Computed values

GeSe, aluminum replacing germanium in a sheet, 6.25% Al-doped; LDA; total magnetization of the cell: 1 Bohr magnetons; maximum site-projected spin moment: 0.172 Bohr magnetons
TiN, platinum replacing titanium, sublattice concentration 1/27; HISS; average DOS within approximately ±0.4 eV of the Fermi level: 0.252 states/eV per atom
Hf2Zr3Se7Te3 (P1), P substituting for Se (site 4 of 7), 1 in 14; rVV10; average DOS within approximately ±0.4 eV of the Fermi level: 0.185 states/eV per atom
Sn4Pt2Mn (R-3m); r²SCAN; average DOS within approximately ±0.2 eV of the Fermi level: 0.300 states/eV per atom; spin polarization near E_F: 5.32 %; maximum site-projected spin moment: 4.059 Bohr magnetons